Task: estimate the PBEsol+D3(BJ) result for GaAl4P2N3 (space group C2) (remark: doubtful: it includes the strain energy of another functional's geometry).
Answer: energy of formation -0.87 eV per atom

Q: What does PET-OMAD-S (machine-learned potential) give for Sc3CPb (space group Pm-3m)?
A: The energy of formation is -0.76 eV per atom.

Q: What does PET-MAD-S 1.6 (machine-learned potential) give for ordered MgS0.2Se0.2Te0.6 (space group R3m, rhombohedral)?
A: The energy of formation is -1.23 eV per atom.

Q: What does AM05 give for VGaF3 (space group Pm-3m, cubic)?
A: The energy of formation is -1.89 eV per atom.

Q: What does GGA-PBEsol give for ordered Rb0.5Na0.5H (space group Amm2, orthorhombic)?
A: The energy of formation is -0.12 eV per atom.

Task: estimate the BLYP result for Rb4KAgTe2H2 (space group I4/mmm, tetragonal).
Answer: energy of formation -0.71 eV per atom

Task: estimate the PET-MAD-S 1.6 (machine-learned potential) result for SrZnAsF (space group P4/nmm).
Answer: energy of formation -2.14 eV per atom

Q: What does GGA-PBEsol give for ordered Sn0.5Ge1.5C (space group P3m1, trigonal)?
A: The energy of formation is 0.64 eV per atom.

Q: What does RPA@r2SCAN give for CdY2Ag (space group P4/mmm, tetragonal)?
A: The energy of formation is -0.35 eV per atom.

Task: estimate the MS0 result for double perovskite Ba2MgMoO6.
Answer: energy of formation -2.83 eV per atom

Q: What does OFR2 give for MgAs4O8 (space group P-1) (remark: doubtful: it includes the strain energy of another functional's geometry)?
A: The energy of formation is -1.27 eV per atom.

Q: What does PET-OMat-S (machine-learned potential) give for AcZn2PN4 (space group I-42m)?
A: The energy of formation is -0.70 eV per atom.

Q: What does r2SCAN+D3(BJ) give for BaPtSeO6 (space group P312, trigonal)?
A: The energy of formation is -1.36 eV per atom.

Task: estimate the PET-OMat-S (machine-learned potential) result for MnSb2 (space group I4/mcm).
Answer: energy of formation 0.05 eV per atom

Q: What does HSE give for NaHSeO4 (space group I-4)?
A: The energy of formation is -0.73 eV per atom.
Experimentally, NaHSeO4 (phase not stated) has a formation enthalpy of -821.4 kJ/mol (298 K).

Task: estimate the r2SCAN+SOC result for CsRbH2Se2 (space group Pm).
Answer: energy of formation -0.83 eV per atom

Q: What does r²SCAN give for Al6N5As (space group P31m, trigonal)?
A: The energy of formation is -1.29 eV per atom.

Task: estimate the HSE result for Mg5ZnS2Se2Te2 (space group P1, triclinic).
Answer: energy of formation -1.22 eV per atom

Q: What does GGA-PBEsol give for Be2ZnCdSe4 (space group Pc)?
A: The energy of formation is -0.69 eV per atom.

Task: estimate the PBEsol+D3(BJ) result for BeCu2Br4 (space group I-42m, tetragonal) (remark: doubtful: it includes the strain energy of another functional's geometry).
Answer: energy of formation -0.70 eV per atom

Q: What does GGA-PBEsol give for Ti3VRu4 (space group Im-3m, cubic)?
A: The energy of formation is -0.62 eV per atom.

Task: estimate the GGA-PBEsol result for Nb4N3 (space group R-3m, rhombohedral).
Answer: energy of formation -1.05 eV per atom

Q: What does PET-OMat-S (machine-learned potential) give for Cs2AuScH6 (space group Cm)?
A: The energy of formation is -0.26 eV per atom.

Q: What does PBEsol+D3(BJ) give for RbCs2OCl (space group P4/mbm, tetragonal)?
A: The energy of formation is -1.70 eV per atom.